Calculated properties

HSE06 gives a pair made of a gallium-site vacancy and a substitutional nitrogen impurity at the oxygen site (V_Ga–N_O) in monoclinic Ga2O3 (charge -1, spin 1/2, on the Ga site with 4 O at a mean 1.84 Å and the O site with 3 Ga at a mean 1.87 Å, about C1 symmetry, nucleus: Ga with 5 O at 1.89 to 2.05 Å, 3.69 Å from the atom with the most spin) (remark: this charge is never the stable one; the isotropic part lacks core polarization) a principal value of A(⁶⁹Ga) closest to zero of 8.57 MHz, a ⁶⁹Ga principal hyperfine coupling constant (second largest in magnitude) of 8.79 MHz and a ⁶⁹Ga principal hyperfine coupling constant (largest in magnitude) of 14.4 MHz.
HSE06 predicts that a pair made of a nitrogen-site vacancy and a substitutional iron impurity at the gallium site (V_N–Fe_Ga) in wurtzite GaN (charge +2, spin 2, about Cs symmetry, nucleus: Ga with 4 N at 1.94 to 1.97 Å, 3.03 Å from the atom with the most spin, mean of 2 alike) (remark: the isotropic part lacks core polarization) has a principal value of A(⁶⁹Ga) closest to zero of 7.22 MHz, a ⁶⁹Ga principal hyperfine coupling constant (second largest in magnitude) of 7.89 MHz and a ⁶⁹Ga principal hyperfine coupling constant (largest in magnitude) of 10.8 MHz.
HSE06 predicts that the fluorine interstitial (F_i) in InGaZnO4 (space group P2/m, monoclinic) (Ga and Zn ordered in rows, charge +2, spin 3/2, about Cs symmetry, nucleus: Ga with 5 O at 1.89 to 2.10 Å, 1.9 Å from the atom with the most spin) (remark: the isotropic part lacks core polarization) has a principal value of A(⁶⁹Ga) closest to zero of -33.8 MHz, a ⁶⁹Ga principal hyperfine coupling constant (second largest in magnitude) of -34.6 MHz and a ⁶⁹Ga principal hyperfine coupling constant (largest in magnitude) of -37.0 MHz.
HSE06 gives a substitutional gallium impurity at the hafnium site (Ga_Hf) in ordered Hf0.5Zr0.5O2 (space group Pc, monoclinic) (polar orthorhombic phase, Hf and Zr in alternate (001) planes, charge -2, spin 1/2, about C1 symmetry, nucleus: Ga with 3 O at 1.96 to 2.12 Å, part of the defect and with the most spin) (remark: this charge is never the stable one; the isotropic part lacks core polarization) a principal value of A(⁶⁹Ga) closest to zero of 7657 MHz, a ⁶⁹Ga principal hyperfine coupling constant (second largest in magnitude) of 7658 MHz and a ⁶⁹Ga principal hyperfine coupling constant (largest in magnitude) of 7774 MHz.
HSE06 gives a pair made of an arsenic-site vacancy and a substitutional nitrogen impurity at the arsenic site (V_As–N_As) in cubic GaAs (charge 0, spin 1/2, about C1 symmetry, nucleus: Ga with 1 N at 2.07 Å and 2 As at 2.56 Å, with the most spin) (remark: this charge is never the stable one; the isotropic part lacks core polarization) a principal value of A(⁶⁹Ga) closest to zero of 2286 MHz, a ⁶⁹Ga principal hyperfine coupling constant (second largest in magnitude) of 2293 MHz and a ⁶⁹Ga principal hyperfine coupling constant (largest in magnitude) of 2482 MHz.
HSE06 predicts that a phosphorus self-interstitial (P_i) in 3C-GaP (charge 0, spin 1/2, about Cs symmetry, nucleus: Ga with 4 P at 2.24 to 2.40 Å, 2.24 Å from the atom with the most spin) (remark: the isotropic part lacks core polarization) has a principal value of A(⁶⁹Ga) closest to zero of -49.0 MHz, a ⁶⁹Ga principal hyperfine coupling constant (second largest in magnitude) of -49.3 MHz and a ⁶⁹Ga principal hyperfine coupling constant (largest in magnitude) of -58.7 MHz.